Simulation summary

rev-vdW-DF2//r2SCAN+rVV10 run on germanium (100)-(2×1) surface, dimer dangling bonds each saturated by one H, reaction Ge-H* + AlMe3 → Ge-AlMe2* + CH4 (ligand exchange on a hydrogen-ended surface), in-plane supercell area 1.28 nm² (remark: not checked against measurements) finished: activation energy from the adsorbed state = 0.74 eV, apparent barrier referenced to separated reactants = 0.22 eV, reverse barrier height with respect to the products in their adsorbed state = 1.36 eV, effective energy barrier including the desorption step (largest climb from any state to any later state) = 0.74 eV
r2SCAN+rVV10 run on bare (110) face of tungsten, reaction FC6H4NH2 → C6H5FN* + H* (by C-H scission), in-plane cell area 1.13 nm² (remark: this method missed its lab check on barriers) finished: activation barrier from the adsorbed state = 0.94 eV, transition-state energy referenced to the reactants at infinite separation = -2.60 eV